1. NpAm(PO4)2 [P-1, No. 2]: HSE06 hybrid DFT computed smallest valence-to-conduction band separation at the same k-point 1.15 eV
2. CaZnMn3Si5O15 [P-1, No. 2]: HSE06 hybrid DFT computed smallest valence-to-conduction band separation at the same k-point 4.58 eV